Calculated properties

- titanium tungsten palladium silicide TiWPd$_2$Si$_2$ (space group P2$_1$/m, No. 11): r²SCAN heat of formation -0.54 eV/atom
- neodymium iron nickel oxide Nd$_2$FeNiO$_6$ (space group P4/mmm, No. 123): GGA-PBEsol heat of formation -2.27 eV/atom
- silver gold indium antimonide AgAu$_2$InSb$_2$ (space group P$\bar{4}$m2, No. 115): WC heat of formation 0.02 eV/atom
- AlIn$_4$P$_4$As (space group R3m, No. 160): mBEEF (remark: doubtful: it includes the strain energy of another functional's geometry) heat of formation -0.37 eV/atom